Within rSCAN, Li2PbNAs (P4/mmm) (+1% biaxial strain in the (001) plane) is found to have a density of electronic states g(E) within roughly 0.2 eV on either side of the Fermi level of 0.531 states/eV per atom, a strain-induced change in total energy of 1.398 meV/atom and an average in-plane stress (tensile positive) of 1.490 GPa. trigonal In2AlBi3 intermetallic (P3m1) was studied in DFT (LDA) (remark: doubtful), where its density of electronic states g(E) within roughly 0.2 eV on either side of the Fermi level equals 0.059 states/eV per atom. hexagonal ScIn2P2As (P-6m2) was studied in DFT (LDA), where its density of electronic states g(E) within roughly 0.2 eV on either side of the Fermi level equals 0.130 states/eV per atom. monoclinic Mo3Mn3IrCo intermetallic (Pm) (with the lattice vectors of Mo3Mn3IrPt) was studied in DFT-PBE (remark: doubtful), where its density of electronic states g(E) within roughly 0.2 eV on either side of the Fermi level equals 1.109 states/eV per atom, its spin polarisation of the electronic states near the Fermi level equals -9.63 % and its maximum atom-resolved spin moment equals 2.438 μB.